Computed values

[binary-encounter-Bethe (BEB) theory on G0W0 levels//ωB97X-D3(BJ)] gaseous SnMe2F2, name: difluorodimethyltin (remark: not checked against measurements): total electron-impact ionization cross section at 100 eV = 11.6 Å², total electron-impact ionization cross section at 200 eV = 9.60 Å², total electron-impact ionization cross section at 500 eV = 5.85 Å², total electron-impact ionization cross section at 1000 eV = 3.60 Å²
[binary-encounter-Bethe (BEB) theory on G0W0 levels//ωB97X-D3(BJ)] gaseous SnMe3(O2CH), name: (formato)trimethyltin (remark: not checked against measurements): total electron-impact ionization cross section at 100 eV = 18.1 Å², total electron-impact ionization cross section at 200 eV = 14.5 Å², total electron-impact ionization cross section at 500 eV = 8.55 Å², total electron-impact ionization cross section at 1000 eV = 5.19 Å²
[binary-encounter-Bethe (BEB) theory on G0W0 levels//ωB97X-D3(BJ)] gaseous SiH2MeCl, name: chloro(methyl)silane (remark: not checked against measurements): total electron-impact ionization cross section at 100 eV = 10.0 Å², total electron-impact ionization cross section at 200 eV = 7.62 Å², total electron-impact ionization cross section at 500 eV = 4.32 Å², total electron-impact ionization cross section at 1000 eV = 2.58 Å²
[binary-encounter-Bethe (BEB) theory on G0W0 levels//ωB97X-D3(BJ)] gaseous WF5(NHMe), name: pentafluoro(methylamido)tungsten (remark: not checked against measurements): total electron-impact ionization cross section at 100 eV = 14.9 Å², total electron-impact ionization cross section at 200 eV = 13.3 Å², total electron-impact ionization cross section at 500 eV = 8.62 Å², total electron-impact ionization cross section at 1000 eV = 5.44 Å²